Simulation summary

When the Co(Nb) defect in Nb2N (P-31m, #162) is calculated with RPBE on r2SCAN geometries (remark: not checked against measurements), the solution energy (against bulk Co and bulk Nb) is 2.28 eV.

We ran r2SCAN meta-GGA on interstitial B in CuAl2 (I4/mcm) (most stable site, B next to 5 Al and 2 Cu, B taken from α-rhombohedral B) (remark: not checked against measurements) and found that its solution energy (without zero-point energy) is 1.11 eV.